DFT results

## (111)-oriented copper with a clean surface, etch step HF(g) → F (on 3 Cu) + H (on 3 Cu) (HF breaking its H-F bond), in-plane supercell area: 0.88 nm2
r²SCAN+rVV10 results
F-H distance at the transition state (a bond that the reaction breaks): 1.32 Å
lower bound on the transition state's imaginary frequency: 1213 cm-1

## otherwise clean Si(001)-(2×1) surface, reaction F* + H* → HF(g) (recombinative desorption) at the two atoms of one dimer (Ge-F and Ge-H), 2.36 nm² simulation cell
r²SCAN+rVV10 results
F-H distance at the transition state (a bond that the reaction forms): 1.24 Å
Ge-H distance at the transition state (a bond that the reaction breaks): 1.80 Å
Ge-F distance at the transition state (a bond that the reaction breaks): 2.00 Å
lower bound on the transition state's imaginary frequency: 1096 cm-1